Computed values

r²SCANh predicts that MgFe(CO3)2 [R-3] has a r2SCANh band gap of 2.87 eV and an offset of the lowest direct bandgap above the fundamental bandgap with the r2SCANh hybrid functional of 0.00 eV.
r²SCAN+rVV10 predicts that a neutral vacant Bi site in NaBi3Se5 [C2/m] has a total magnetic moment difference (cell with one vacancy minus perfect cell) of 1 Bohr magnetons.